Simulation summary

crystal; symmetry; case; method; remark; result
4H-SiC; P6₃mc, No. 186; V_C–V_Si pair, 4H polytype, charge 0, spin 1, on the hexagonal site of Si and the quasi-cubic site of C, about Cs symmetry, nucleus: Si with 4 C at 1.83 to 1.91 Å, 1.83 Å from the atom with the most spin, mean of 2 alike, the highest in isotropic coupling's size of 3 such; hybrid DFT (HSE06); the ground state is unsure; "net spin within the atom's Voronoi cell 0.006 electrons; site-projected net spin of s character (PAW sphere) -0.003 electrons; p-orbital spin population in the atom's PAW sphere -0.005 electrons; d-orbital spin population in the atom's PAW sphere 0.008 electrons"
c-Si; -; V_Si–Liᵢ pair, charge +1, spin 1, about Cs symmetry, nucleus: Si with 4 Si at 2.35 to 2.36 Å, 3.66 Å from the atom with the most spin, mean of 2 alike; hybrid DFT (HSE06); -; "net spin within the atom's Voronoi cell 0.035 electrons; site-projected net spin of s character (PAW sphere) 0.002 electrons; p-orbital spin population in the atom's PAW sphere 0.014 electrons; d-orbital spin population in the atom's PAW sphere 0.002 electrons"
beta-Si₃N₄; P6₃/m, No. 176; Mg_Si, charge -1, spin 1/2, about Cs symmetry, nucleus: Si with 4 N at 1.64 to 1.77 Å, 3.52 Å from the atom with the most spin, mean of 2 alike; r2SCAN on HSE06 geometries; -; net spin within the atom's Voronoi cell 0.000 electrons
α-quartz SiO2; P3221; As on Si's site next to interstitial O, charge 0, spin 1/2, about C1 symmetry, nucleus: Si with 4 O at 1.61 to 1.62 Å, 2.98 Å from the atom with the most spin; r2SCAN on HSE06 geometries; -; net spin within the atom's Voronoi cell -0.003 electrons
m-ZrO₂; -; N_O–Hᵢ pair, charge +1, spin 1/2, on the O site with 3 Zr at a mean 2.09 Å, about C1 symmetry, nucleus: Zr with 6 O at 2.10 to 2.22 Å, 1 N at 2.22 Å and 1 H at 2.38 Å, 2.22 Å from the atom with the most spin; DD-PBE0 on HSE06 geometries; this charge is never the stable one; net spin within the atom's Voronoi cell -0.003 electrons
wurtzite GaN; P63mc; interstitial Fe, charge +1, spin 3/2, about C3v symmetry, nucleus: Ga with 4 N at 1.92 to 2.01 Å and 1 Fe at 2.53 Å, 2.53 Å from the atom with the most spin, mean of 3 alike; DD-PBE0 on HSE06 geometries; -; net spin within the atom's Voronoi cell 0.000 electrons
zinc blende SiGe; -; Geᵢ, an ordered alloy, charge +1, spin 1/2, about Cs symmetry, nucleus: Ge with 4 Ge at 2.44 to 2.60 Å and 1 Si at 2.47 Å, part of the defect, 2.47 Å from the atom with the most spin; r2SCAN on HSE06 geometries; this charge is never the stable one; net spin within the atom's Voronoi cell 0.042 electrons
bixbyite In₂O₃; -; N_O–Si_In pair, charge +3, spin 1/2, on the In site with 6 O at a mean 2.19 Å, about C1 symmetry, nucleus: In with 5 O at 2.09 to 2.31 Å, 3.56 Å from the atom with the most spin; DD-PBE0 on HSE06 geometries; -; net spin within the atom's Voronoi cell -0.001 electrons
monoclinic HfO₂; P2₁/c, No. 14; Ti_Hf–V_O pair, charge -1, spin 1/2, on the O site with 3 Hf at a mean 2.08 Å, about C1 symmetry, nucleus: Hf with 6 O at 2.03 to 2.27 Å, 3.31 Å from the atom with the most spin; hybrid DFT (HSE06); -; "net spin within the atom's Voronoi cell -0.045 electrons; site-projected net spin of s character (PAW sphere) -0.001 electrons; p-orbital spin population in the atom's PAW sphere -0.001 electrons; d-orbital spin population in the atom's PAW sphere -0.026 electrons"
monoclinic Ga₂O₃; -; C_O–N_O pair, charge 0, spin 1/2, on the O site with 3 Ga at a mean 1.87 Å and the O site with 3 Ga at a mean 1.87 Å, about Cs symmetry, nucleus: C with 1 N at 1.43 Å and 3 Ga at 2.01 to 2.06 Å, part of the defect and with the most spin; r2SCAN on HSE06 geometries; this charge is never the stable one; net spin within the atom's Voronoi cell 0.492 electrons
wurtzite ZnO; -; Cu_Zn–V_Zn pair, charge 0, spin 3/2, about C1 symmetry, nucleus: O with 1 Cu at 1.94 Å and 3 Zn at 1.94 to 2.01 Å, 1.94 Å from the atom with the most spin; r2SCAN on HSE06 geometries; "another electronic state than HSE06's; sensitive to the k-mesh"; net spin within the atom's Voronoi cell 0.099 electrons
ZrHfO₄; Pc, No. 7; Ga_Hf, polar orthorhombic phase, Hf and Zr in alternate (001) planes, charge -2, spin 1/2, about C1 symmetry, nucleus: O with 1 Ga at 1.96 Å, 1 Hf at 2.07 Å and 1 Zr at 2.09 Å, 1.96 Å from the atom with the most spin; r2SCAN on HSE06 geometries; this charge is never the stable one; net spin within the atom's Voronoi cell 0.064 electrons
sinoite (Si₂N₂O); -; B_Si, charge 0, spin 1/2, about C1 symmetry, nucleus: Si with 1 O at 1.61 Å and 3 N at 1.69 to 1.81 Å, 1.81 Å from the atom with the most spin, mean of 2 alike; DD-PBE0 on HSE06 geometries; -; net spin within the atom's Voronoi cell -0.001 electrons
ZB InP; -; V_In, charge -2, spin 1/2, about C3v symmetry, nucleus: In with 4 P at 2.56 Å, 4.79 Å from the atom with the most spin, mean of 3 alike; r2SCAN on HSE06 geometries; -; net spin within the atom's Voronoi cell -0.001 electrons